Calculated properties

compound & space group & system & theory & mean atomic volume [Å³ per atom] \\
\hline
Rb₁₇Gd₅O₁₆ & P1̄, no. 2 & - & r²SCAN & 25 \\
Cs2Os2O9 & P1 & no spin & r²SCAN & 20 \\